Simulation summary

1. vacancy-ordered double perovskite cesium tellurium bromide: GGA-PBEsol theoretical smallest direct gap 2.190 eV
2. Br6K2LiSc [#87]: HSE theoretical smallest direct gap 4.575 eV
3. CaLiP [#194], on the lattice of SrLiP: DFT-LDA theoretical smallest direct gap 1.365 eV
4. Zr2TiPtS8 [P2/m], +1.2% uniaxial strain along [010]: HSE06+D3 theoretical smallest direct gap 1.468 eV, energy relative to the unstrained cell 1.274 meV/atom, uniaxial stress, positive in tension 1.711 GPa
5. C4H4I2CdN2 [#15]: HSE06+D3(BJ) theoretical smallest direct gap 2.892 eV
6. tin carbide (SnC) [#186]: HSE06@PBE theoretical smallest direct gap 1.587 eV
7. AsInSeZn [#160], +3% biaxial strain in the (0001) plane: r²SCAN theoretical smallest direct gap 0.576 eV
8. C20H8F2Mn2O8S2 [#2]: rVV10 theoretical smallest direct gap 1.951 eV
9. ordered Cd0.75Hg0.25Te [#42]: GW (G₀W₀@r2SCAN) theoretical smallest direct gap 1.138 eV [measured: Cd0.75Hg0.25Te (alloy, F-43m): optical gap = 1.03 eV (film, electrodeposited, annealed at 300 C, optical absorption)]
10. NaScTe2 [R-3m]: evGW0@r2SCAN theoretical smallest direct gap 2.928 eV
11. AgCNO [#6]: evGW0@r2SCAN theoretical smallest direct gap 3.458 eV, median energy of the optical transitions 7.273 eV
12. P2Se3S [Cm]: HSE06+D3 theoretical smallest direct gap 1.593 eV